Computed values

Compound, Symmetry, System, Method, "Q_Bader(K), q = 0 [e]", "Q_Bader(K), q = -2 [e]"
stibnite Sb2S3, Pnma, "K on Sb's site, on the 4c site with 6 S neighbours at a mean 2.84 Å", r2SCAN+rVV10, 0.79, 0.80